Calculated properties

We ran r2SCAN+rVV10 on planar-constrained hexagonal h-GaN with 16.7% of the cations replaced by Zn and 16.7% by Zr (clamped to the wurtzite phase's (0001) plane at +2% biaxial strain, one quasi-random Ga32Zn8Zr8N48 cell) and found that its effective coordination number of nitrogen is 3.4 and its mean bond length around N is 1.946 Å.